Experiment gives unstrained MgSiO3 (enstatite, Pbca) a band gap of 8.8 eV (300 K, normal-incidence specular reflectance). DD-PBE0 gives magnesium metasilicate in P2_1/c, no. 14 ((100) plane strained biaxially by +3%) a calculated bandgap of 8.41 eV.
HSE03 predicts that Au1 Co3 In5 Sn3 in Cm, no. 8 has a calculated bandgap of 0.00 eV.
MS2 predicts that Cd3 Hg1 Se4 in Amm2, no. 38 has a calculated bandgap of 0.40 eV.
PBEsol+DMFT gives Al12 V1 in Im-3, no. 204 a calculated bandgap of 0.00 eV.
DD-r2SCANH gives C16H22O8 in P-1, no. 2 (2 GPa) a calculated bandgap of 5.43 eV.
rev-vdW-DF2 predicts that I2 O1 S1 in P2_1/m, no. 11 (using the SOBr2 cell parameters) has a calculated bandgap of 0.69 eV.
HSE gives Cd1 I2 O2 Sn2 in C2/m, no. 12 (using the Pb2CdO2I2 cell parameters) a calculated bandgap of 2.32 eV.
HSE12 predicts that dipotassium trisulfide in Cmc2_1, no. 36 (under uniaxial strain of +2.4% in the [100] direction, other dimensions fixed) has a calculated bandgap of 2.76 eV.